{"formula": "BaNiSn3 intermetallic", "sg": "I4mm", "xc": "MACE-MPA-0 (machine-learned potential)", "E_form [eV per atom]": -0.48}
{"formula": "ordered Ca3Mg1.5Cd0.5Al", "sg": "I4mm", "xc": "PET-MAD-S 1.6 (machine-learned potential)", "volume per atom [A^3/atom]": 28.8}